At the r²SCAN level, monoclinic CuZn (C2/m, #12) shows an absorption of a small sphere in water (400 to 700 nm) of 23 μm²/μm³ and an absorption of a small sphere in water (700 to 1350 nm) of 1.3 μm²/μm³. According to r²SCAN, monoclinic Y6AsN2S2 (C2/m, #12) has an absorption of a small sphere in water (400 to 700 nm) of 22 μm²/μm³ and an absorption of a small sphere in water (700 to 1350 nm) of 11 μm²/μm³. At the r²SCAN level, monoclinic Zr2Ni6Zn (C2/m, #12) shows an absorption of a small sphere in water (400 to 700 nm) of 14 μm²/μm³ and an absorption of a small sphere in water (700 to 1350 nm) of 3.7 μm²/μm³. At the r²SCAN level, rhombohedral Sc4MgAgIn2 (R-3m, #166) shows an absorption of a small sphere in water (400 to 700 nm) of 20 μm²/μm³ and an absorption of a small sphere in water (700 to 1350 nm) of 5.1 μm²/μm³.